Simulation summary

gas-phase reaction SiF2Cl2 → SiFCl2 + F
functional: a collision-limit estimate on r2SCAN-D4//PBE0-D3(BJ)
remark: not checked against measurements
upper-limit estimate of log10(k∞ / s⁻¹) at T = 200 °C: -52.6
upper-limit estimate of log10(k∞ / s⁻¹) at T = 300 °C: -40.3
upper-limit estimate of log10(k∞ / s⁻¹) at T = 400 °C: -31.7

gas-phase reaction [BeBr2]2 → 2 BeBr2
functional: a collision-limit estimate on CCSD(T)//PBE0-D3(BJ)
remark: not checked against measurements
upper-limit estimate of log10(k∞ / s⁻¹) at T = 200 °C: 6.3
upper-limit estimate of log10(k∞ / s⁻¹) at T = 300 °C: 8.2
upper-limit estimate of log10(k∞ / s⁻¹) at T = 400 °C: 9.6

gas-phase reaction ScCl3(OMe2) → ScCl3 + Me2O
functional: a collision-limit estimate on r2SCAN-D4//PBE0-D3(BJ)
remark: not checked against measurements
upper-limit estimate of log10(k∞ / s⁻¹) at T = 200 °C: 2.1
upper-limit estimate of log10(k∞ / s⁻¹) at T = 300 °C: 4.7
upper-limit estimate of log10(k∞ / s⁻¹) at T = 400 °C: 6.6

gas-phase reaction WO(OEt)4 → WO(OEt)3 + OEt
functional: a collision-limit estimate on PBE0-D3(BJ)
remark: not checked against measurements
upper-limit estimate of log10(k∞ / s⁻¹) at T = 200 °C: -17.6
upper-limit estimate of log10(k∞ / s⁻¹) at T = 300 °C: -10.8
upper-limit estimate of log10(k∞ / s⁻¹) at T = 400 °C: -6.1

the gas-phase reaction GaCl(NMe2)2 → Ga(NMe2)2 + Cl
functional: a collision-limit estimate on ωB97M(2)//PBE0-D3(BJ)
remark: not checked against measurements
upper-limit estimate of log10(k∞ / s⁻¹) at T = 200 °C: -32.0
upper-limit estimate of log10(k∞ / s⁻¹) at T = 300 °C: -23.5
upper-limit estimate of log10(k∞ / s⁻¹) at T = 400 °C: -17.4

gas-phase reaction Si(OMe)3(Me-amd) → Si(OMe)2(Me-amd) + OMe, Me-amd: N,N'-dimethylacetamidinato
functional: a collision-limit estimate on r2SCAN-D4//PBE0-D3(BJ)
remark: not checked against measurements
upper-limit estimate of log10(k∞ / s⁻¹) at T = 200 °C: -28.0
upper-limit estimate of log10(k∞ / s⁻¹) at T = 300 °C: -19.7
upper-limit estimate of log10(k∞ / s⁻¹) at T = 400 °C: -13.8

gas-phase reaction Co(thd)2 → Co(thd) + thd, thd: 2,2,6,6-tetramethyl-3,5-heptanedionato
functional: a collision-limit estimate on ωB97M-V//PBE0-D3(BJ)
remark: not checked against measurements
upper-limit estimate of log10(k∞ / s⁻¹) at T = 200 °C: -28.3
upper-limit estimate of log10(k∞ / s⁻¹) at T = 300 °C: -19.6
upper-limit estimate of log10(k∞ / s⁻¹) at T = 400 °C: -13.4

the gas-phase reaction Si(OMe)3(Me-amd) → Si(OMe)3 + Me-amd, Me-amd: N,N'-dimethylacetamidinato
functional: a collision-limit estimate on PBE0-D3(BJ)
remark: not checked against measurements
upper-limit estimate of log10(k∞ / s⁻¹) at T = 200 °C: -24.4
upper-limit estimate of log10(k∞ / s⁻¹) at T = 300 °C: -16.5
upper-limit estimate of log10(k∞ / s⁻¹) at T = 400 °C: -11.0

gas-phase reaction TaF4(NHMe) → TaF4 + NHMe
functional: a collision-limit estimate on ωB97M-V//PBE0-D3(BJ)
remark: not checked against measurements
upper-limit estimate of log10(k∞ / s⁻¹) at T = 200 °C: -22.8
upper-limit estimate of log10(k∞ / s⁻¹) at T = 300 °C: -15.5
upper-limit estimate of log10(k∞ / s⁻¹) at T = 400 °C: -10.4

gas-phase reaction [ZnCl(OtBu)]2 → 2 ZnCl(OtBu)
functional: a collision-limit estimate on r2SCAN-D4//PBE0-D3(BJ)
remark: not checked against measurements
upper-limit estimate of log10(k∞ / s⁻¹) at T = 200 °C: -2.2
upper-limit estimate of log10(k∞ / s⁻¹) at T = 300 °C: 1.6
upper-limit estimate of log10(k∞ / s⁻¹) at T = 400 °C: 4.3

gas-phase reaction Hf(NMe2)2(OiPr)2 → Hf(NMe2)(OiPr)2 + NMe2
functional: a collision-limit estimate on PBE0-D3(BJ)
remark: not checked against measurements
upper-limit estimate of log10(k∞ / s⁻¹) at T = 200 °C: -20.5
upper-limit estimate of log10(k∞ / s⁻¹) at T = 300 °C: -13.5
upper-limit estimate of log10(k∞ / s⁻¹) at T = 400 °C: -8.6

the gas-phase reaction [Ag(NH2)]2 → 2 Ag(NH2)
functional: a collision-limit estimate on CCSD(T)//PBE0-D3(BJ)
remark: not checked against measurements
upper-limit estimate of log10(k∞ / s⁻¹) at T = 200 °C: -2.6
upper-limit estimate of log10(k∞ / s⁻¹) at T = 300 °C: 1.0
upper-limit estimate of log10(k∞ / s⁻¹) at T = 400 °C: 3.5

gas-phase reaction TaF4Br → TaF4 + Br
functional: a collision-limit estimate on r2SCAN-D4//PBE0-D3(BJ)
remark: not checked against measurements
upper-limit estimate of log10(k∞ / s⁻¹) at T = 200 °C: -22.3
upper-limit estimate of log10(k∞ / s⁻¹) at T = 300 °C: -15.5
upper-limit estimate of log10(k∞ / s⁻¹) at T = 400 °C: -10.7

gas-phase reaction CoCp(CO)(PH3) → CoCp(PH3) + CO
functional: a collision-limit estimate on PBE0-D3(BJ)
remark: not checked against measurements
upper-limit estimate of log10(k∞ / s⁻¹) at T = 200 °C: 4.4
upper-limit estimate of log10(k∞ / s⁻¹) at T = 300 °C: 6.9
upper-limit estimate of log10(k∞ / s⁻¹) at T = 400 °C: 8.6

gas-phase reaction Zr(SiH3)(OMe)3 → Zr(OMe)3 + SiH3
functional: a collision-limit estimate on PBE0-D3(BJ)
remark: not checked against measurements
upper-limit estimate of log10(k∞ / s⁻¹) at T = 200 °C: -9.4
upper-limit estimate of log10(k∞ / s⁻¹) at T = 300 °C: -4.5
upper-limit estimate of log10(k∞ / s⁻¹) at T = 400 °C: -1.1

the gas-phase reaction [GaCl2(OAc)]2 → 2 GaCl2(OAc)
functional: a collision-limit estimate on ωB97M(2)//PBE0-D3(BJ)
remark: not checked against measurements
upper-limit estimate of log10(k∞ / s⁻¹) at T = 200 °C: 9.5
upper-limit estimate of log10(k∞ / s⁻¹) at T = 300 °C: 11.5
upper-limit estimate of log10(k∞ / s⁻¹) at T = 400 °C: 12.9